DFT results

## cubic BAs, interstitial Fe atom, charge +1, 3 unpaired electrons
hybrid DFT (HSE06) results
remark: its small supercell probably lowers the symmetry; rough, as its electronic state depends on the k-points
6th shortest Fe–As interatomic distance: 2.52 angstrom
bond-stretching force constant k between Fe and its 6th closest As atom: 5.2 eV/Å²